Calculated properties

| Crystal | Symmetry | System | Method | Remark | Result |
|---|---|---|---|---|---|
| amorphous In-Ga-Zn oxide (In:Ga:Zn = 4:2:3) | - | O atom (bonded to 2 In and 1 Ga at 1.87 to 2.19 Å), defect-free, quenched sample 1 | DFT-r2SCAN | such values missed their lab check; a learned potential made the glass | quadrupole coupling C_Q of ¹⁷O 4.44 MHz; field-gradient asymmetry η 0.22 |
| the reaction Al(CH3CH(CH2)CH3)F* → AlF* + CH3CH(CH2)CH3* on Al-terminated Al3Ti(110) | - | - | rev-vdW-DF2 | - | Al-C distance in the transition state (breaking bond) 2.56 Å; magnitude of the transition state's imaginary frequency (rigid slab) 23 cm-1; net Bader charge on the adsorbate in the transition state -0.82 e; zero-point correction to the forward barrier -0.01 eV |
| amorphous Al2O3 film surface with an areal OH density of 7.2/nm² | - | reaction O-H* + MoCl5 → O-MoCl4* + HCl at a full inhibitor layer of butanoic acid (bound by nPrCOOH + OH* → C4H7O2* + H2O; 4.5 per nm²), less one molecule per cell,, 1.11 nm² cell | rev-vdW-DF2//r2SCAN+rVV10 | not checked against measurements; a surface atom is drawn up, over an unknown barrier; one patch of a glass that a learned potential made; the reference layer relaxed to a lower form; the separated products may be too high; the slab has a lower form | reaction energy (from the separated reactants to the separated products) 0.07 eV |
| amorphous HfO2 between TiN(001) electrodes with 5.2 more O per nm² | - | Ti atom (bonded to 5 N at 1.99 to 2.25 Å and 1 O at 2.06 Å; bonded to the added N; in the electrode's outer plane) at interstitial N (1.2 Å outside the electrode's outer plane) in a stack | r2SCAN ΔSCF | atoms' shifts narrowly missed their lab check; one small model of the interface; the stack has a lower, rebuilt form; includes a wider rearrangement of the stack | core-level Ti 2p binding-energy shift (relative to the same atom without the defect) -0.33 eV |
| HF-mediated Si–O bond cleavage of SiH3-OH in water | - | 3 further explicit waters, etchant at 1 mol/L, associative path | DLPNO-CCSD(T)/CBS//B3LYP-D4 plus ωB97M-V/SMD solvation | this method missed its lab check; the change with temperature is unreliable | log10 of the Eyring rate per bond in s⁻¹ (80 °C, 1 mol/L of etchant) 1.8 |
| amorphous In2O3 | - | O atom (bonded to 3 In; 2.00 Å from the defect) at an O vacancy (charge +2; the missing O was bonded to 4 In; nearest metals In at 2.2 Å, In at 2.4 Å, In at 2.4 Å, In at 2.7 Å and In at 4.0 Å) | DFT-r2SCAN | such values missed their lab check; a learned potential made the glass | quadrupole coupling C_Q of ¹⁷O 4.10 MHz; field-gradient asymmetry η 0.33 |
| B interstitial in a-Ta2N | - | relaxed from the largest voids, mean over sites | DFT-r2SCAN | a learned potential made the glass | Bader charge of B (at rest) -0.84 e; Bader volume of B (at rest) 11.3 Å³; magnetic moment of B (at rest) 0.0 μB; distance from B to its nearest atom (at rest) 2.02 Å |
| reaction BH3* + Cl* → BH2* + HCl* on Rh(111) precovered with 4.0 Cl per nm² | - | 1.01 nm² cell | rev-vdW-DF2 | this method missed its lab check on clean surfaces' barriers; only an estimate, as no saddle converged | activation barrier from the separately adsorbed reactants 0.99 eV |
| the third intermediate in the aqueous cleavage of the Si-O bond of SiF3-OB(OH)2 (a cluster model of borosilicate glass) by acid hydrolysis with H3O⁺ | - | 3 further explicit waters, etchant at 1 mol/L, associative path; at this point: adduct | ωB97M-V/SMD//B3LYP-D4 | - | Si-O Wiberg bond order (bond to the leaving group) 0.40; intrinsic atomic orbital charge on the central Si 2.00 e; intrinsic atomic orbital charge on the leaving O -0.72 e |
| gas-phase dissociative ionization e⁻ + LaH(NHMe)2 → La(NHMe)2 + H⁺ + 2 e⁻ | - | - | PBE0-D3(BJ)//ωB97X-D3(BJ) | not checked against measurements | thermochemical threshold energy at 0 K 16.40 eV |
| C | Fd-3m | interstitial Mg | DD-RSH-CAM | the carriers may be the host's own; a lower state may be missing; this method missed its lab check on levels | zero phonon line (electron capture at charge +2) 3.05 eV; relaxation energy (electron capture at charge +2) 1.35 eV; mean phonon energy (electron capture at charge +2) 45 meV; lower bound on the Huang Rhys factor (electron capture at charge +2) 29.8; classical barrier to nonradiative capture (electron capture at charge +2) 0.53 eV; emission peak if radiative (electron capture at charge +2) 1.70 eV |
| ordered Ga0.125Al0.875N | Cm | magnesium interstitial, an ordered alloy | DFT-HSE06 | - | distance from the Mg atom to its nearest neighbour, N (charge +2) 2.01 Å; distance from the Mg atom to its nearest neighbour, N (charge 0) 2.07 Å |